According to DFT (r2SCAN), an O atom (bonded to 2 Ga and 2 Zn; 3.61 Å from the defect) at an O vacancy (charge 0; the missing O was bonded to 1 In and 2 Zn; nearest metals Zn at 1.7 Å, Zn at 1.7 Å, In at 2.5 Å, Ga at 3.6 Å and Zn at 3.6 Å) in amorphous InGaZnO4 cooled from the melt at 270 K/ps (remark: not checked against measurements; a learned potential made the glass; with the core hole its sign may differ) has an O 1s binding energy shift in the initial-state approximation, relative to the O mean in the pristine film of -0.07 eV and a ΔE_B(O 1s, initial state) with respect to the same site in the defect-free cell of -0.09 eV.